Calculated properties

NbNS (space group R-3m) / MPB, on r²SCAN with the gap of HSE06 / minimum pitch between two waveguides at 1550 nm 904 nm
Mn2NSe (space group Cmcm), double counting: fixed, bands: r2scan, kelvin: 600, wavelength: 5000 / r²SCAN+DMFT at 600 K with no U on the anions and a fixed double counting, paramagnetic, from the conductivity under 0.5 eV / plasma energy ħω_p from σ1(ω) below 0.5 eV in dynamical mean-field theory 2.34 eV
Ti3W2O12 (space group Pbcn) / r²SCAN / bulk modulus B 62 GPa
YGdNa2Se4 (space group R-3m) / r²SCAN / rigidity modulus 27 GPa / E 67 GPa
chalcopyrite CuBSe2 / HSE / calculated VBM–CBM gap 2.39 eV
ZnSi8S (space group R3m), temperature: 300, mass of: Zn, mass: 28.0 / Boltzmann equation in the hybrid HSE06, with Zn's mass set to 28 / average κL at 300 K (HSE06 BTE, one element's mass modified) 31.33 W/m-K / largest principal value of the HSE06 BTE lattice thermal conductivity tensor at 300 K after mass substitution on one element 37.21 W/m-K / lattice thermal conductivity along the least conductive direction at 300 K (BTE, HSE06, atomic mass of one element changed) 19.57 W/m-K / ratio of maximum to minimum directional lattice thermal conductivity at 300 K from the Boltzmann transport equation with HSE06 and a modified atomic mass for one element 1.90 / directionally averaged lattice thermal conductivity of the isotopically pure crystal at 300 K from the Boltzmann transport equation using HSE06, with an altered atomic mass for one element 32.52 W/m-K / phonon ⟨Γ/ω⟩ at 300 K (HSE06, BTE, modified mass for one element) 0.66 %
Bi8Pb2AuRh9Zr6Hf4 (space group P-4), temperature: 900, bands: hse06, carriers: electrons, doping: 19 / strained cells' stresses (r²SCAN) / longitudinal elastic modulus (AMSET input) 205 GPa
B1 CaPo, carriers: electrons / a thermal average over PBEsol's bands (fitted to HSE06's, with spin-orbit coupling) / electron conductivity effective mass (HSE06) 0.343 m0
Nb3MoN4 (space group P-6m2) / r²SCAN / rigidity modulus 220 GPa / E 543 GPa
Ca2N(10-17) slab (space group R-3m) / r²SCAN / surface energy γ 0.59 J/m^2
HgGeSe (space group P21/m), (111) surface / r²SCAN+rVV10 (remark: perhaps lowered by a distortion) / surface energy γ 0.38 J/m^2
AlGa2ZnLaP4O (space group P63mc) / GGA-PBEsol / bulk modulus B 88 GPa